[r²SCAN on HSE06 geometries] MgO (Fm-3m), N on O's site next to Ti on Mg's site, charge +2, spin 1/2, about C2v symmetry, nucleus: O with 1 Ti at 1.98 Å and 5 Mg at 2.14 to 2.28 Å, 2.81 Å from the atom with the most spin, mean of 4 alike: ¹⁷O quadrupole coupling constant = -0.77 MHz, integrated spin magnetization in the atom's Voronoi volume = 0.021 electrons
[r²SCAN-D4/SMD//B3LYP-D4] aqueous cleavage of the Si-O bond of SiF-O at a corner of the cube Si8O12, whose other corners bear H (a cluster model of SiO2) by OH⁻, 1 M etchant, 3 more waters treated explicitly, associative channel (remark: this method missed its lab check): free energy of activation ΔG_act (25 °C, max. rise from reactants or any prior minimum) = 49.4 kJ/mol, log₁₀(k_TST/s⁻¹) per bond (25 °C, [etchant] = 1 M) = 4.1
[DFT-HSE06] beta-gallium oxide, substitutional Zr impurity at the Ga site complexed with interstitial O, energetically preferred configuration in each charge state (remark: the pair may not be bound; the supercell may bias an open shell's anisotropy; not checked against measurements): rate of change of the formation energy with equibiaxial tensile strain in (001), charge +2, Fermi level at the top of the valence band = -261 meV/%, rate of change of formation energy with axial tensile strain, stress applied along [100] only, charge +2, electron chemical potential at the valence band maximum = -23 meV/%
[TASK on r²SCAN+rVV10 geometries] γ-InSe in space group R3m with Zn on 3.12% of its In sites, N(Zn) = 5.3×10²⁰ cm⁻³, layered bulk, q = 0 dopants in a periodic supercell, site adjacent to 3 Se and 1 In on the −z side of its layer, cell fixed at the host r2SCAN+rVV10 lattice, dopant site 3m, spin-orbit coupling not included (remark: not checked against measurements; another form is close in energy, and other methods may prefer it): penetration of the Fermi level into the valence band of the impurity-free host with as many holes in a uniform negative background = 0.324 eV
[PBEsol on HSE06 geometries] alpha-Al2O3 (R-3c), Hf on Al's site next to Mg on Al's site, charge -1, spin 1/2, about C3 symmetry, nucleus: O with 2 Al at 1.82 Å, 1 Mg at 2.13 Å and 1 Hf at 2.14 Å, 2.14 Å from the atom with the most spin, mean of 3 alike: isotropic ¹⁷O hyperfine constant A_iso = -17.6 MHz, ¹⁷O anisotropic hfi parameter (A∥ − a)/2 = -2.12 MHz, ¹⁷O quadrupole coupling constant = -2.59 MHz, integrated spin magnetization in the atom's Voronoi volume = 0.026 electrons
[r²SCAN+rVV10] initially clean Au(100) after adsorption of 0.7 H atoms per nm², lateral cell area of 1.34 nm² (remark: this method missed its lab check on level shifts): E_vac − EF = 5.13 eV, shift in work function (ΔΦ) caused by the surface modification = 0.00 eV
[DFT-r2SCAN] In-Ga-Zn oxide (amorphous, 1:1:4 metal atomic ratio), Ga atom (bonded to 4 O; 3.28 Å from the defect) at an O vacancy holding two H (charge +2; as one H on metal and a hydroxyl; the missing O was bonded to 1 In, 1 Ga and 2 Zn; nearest metals Ga at 1.9 Å, Zn at 2.0 Å, In at 2.6 Å, Ga at 3.3 Å and Zn at 3.5 Å) (remark: such values missed their lab check; a learned potential made the glass; the structure isn't a minimum in HSE06): ⁷¹Ga C_Q = -10.1 MHz, quadrupole asymmetry parameter η = 0.54
[LAK on r²SCAN geometries] amorphous In-Ga oxide (In:Ga = 3:1), O atom (bonded to 3 In and 1 Ga at 1.93 to 2.27 Å), defect-free, quenched sample 8 (remark: such values missed their lab check; a learned potential made the glass): ¹⁷O quadrupolar coupling constant C_Q = 1.62 MHz